Calculated properties

formula & theory & remark & bond dissociation energy at 0 K [eV] \\
\hline
unimolecular gas-phase decomposition of CoI(CO) to CoI + CO & CCSD(T)//ωB97X-D3(BJ) & not checked against measurements & 1.88 \\
gas-phase dissociation HfCpMe2 → HfCpMe + CH3 & PBE0-D3(BJ)//ωB97X-D3(BJ) & not checked against measurements & 3.11 \\